Within r2SCAN+SOC, substitutional Te on the P site (Te_{P}) in Ga2NP (P3m1) (site fraction 1/9) (remark: doubtful) is found to have a mean density of states in a window of roughly ±0.4 eV centred on EF of 0.067 states/eV per atom.

The neutral N vacancy (V_{N}) in Ti4Cr2CN (P-3m1) (32 atoms/cell) was studied in DFT (r2SCAN), where its mean density of states in a window of roughly ±0.4 eV centred on EF equals 0.644 states/eV per atom, its DOS spin polarization near EF equals 20.60 %, its total magnetic moment per cell equals 16.77 μB and its largest local spin magnetic moment μ_spin equals 2.893 μB.

Na6ZnGa2 (C2/m) was studied in AM05, where its mean density of states in a window of roughly ±0.4 eV centred on EF equals 0.419 states/eV per atom.

A neutral O interstitial defect (O_{i}) in 1T-PtTe2 (27 atoms/cell) was studied in PBE+D3(BJ), where its mean density of states in a window of roughly ±0.4 eV centred on EF equals 0.358 states/eV per atom.

Within GFN1-xTB (tight binding), substitutional Sn on the Si site (Sn_{Si}) (site 3 of 5) in Si5C (P-6m2) (site fraction 1/30) is found to have a mean density of states in a window of roughly ±0.4 eV centred on EF of 0.152 states/eV per atom.

Bi substituting for Tl in Zr3Tl (Pm-3n) (1 in 8) was studied in rSCAN, where its mean density of states in a window of roughly ±0.4 eV centred on EF equals 1.007 states/eV per atom.

Within DFT-LDA, ReW2O9 (P-3m1) is found to have a mean density of states in a window of roughly ±0.4 eV centred on EF of 0.137 states/eV per atom.

Within DFT-LDA, neutral interstitial W (W_{i}) in Hf3WAl2C2 (P3m1) (32 atoms/cell) is found to have a mean density of states in a window of roughly ±0.4 eV centred on EF of 0.424 states/eV per atom.

Within DFT (r2SCAN), a neutral Si-on-Co antisite in CoNiSi2 (Pmn21) (under -1.5% of biaxial strain in the (100) plane (on the ordered crystal's own axes), 32-atom cell) is found to have a mean density of states in a window of roughly ±0.4 eV centred on EF of 0.288 states/eV per atom.

Within DFT (PBEsol), TaNbTe4Se4 (P2) is found to have a mean density of states in a window of roughly ±0.4 eV centred on EF of 0.313 states/eV per atom and an E_mix (ref. TaNbTe8 and TaNbSe8, both P422) of -3.570 meV/atom.

Sb substituting for Sn in GeSiCSn (R3m) (1 in 7) was studied in PBE+D3(BJ), where its mean density of states in a window of roughly ±0.4 eV centred on EF equals 0.134 states/eV per atom.

Substitutional Hf on the Zr site (Hf_{Zr}) in ZrWC2 (R-3m) (site fraction 1/7) was studied in DFT (PBEsol), where its mean density of states in a window of roughly ±0.4 eV centred on EF equals 0.293 states/eV per atom.